* tetragonal MgInSnBi in P4mm, (110) slab, 12.2 Å film: HSE06 calculated energy band gap 0.0 eV
* monoclinic Ti2IrGe2 in C2/m: HISS calculated energy band gap 0.0 eV
* Ba2SnP2 in P21/c: HSE06 calculated energy band gap 0.8 eV
* monoclinic CoNi4Al5 in C2/m: HSEsol calculated energy band gap 0.0 eV
* orthorhombic LaIrGe2 in Cmcm, (001) slab, 4.4 Å film: PBEsol calculated energy band gap 0.0 eV
* NaTiS2 (sodium titanium disulfide), (11-20) slab, about 10 Å thick: HSE12 calculated energy band gap 0.0 eV
* cubic TiCu3 in Pm-3m: HSE06 calculated energy band gap 0.0 eV
* monoclinic Al8C2S7O in Cm: HSE06 calculated energy band gap 3.1 eV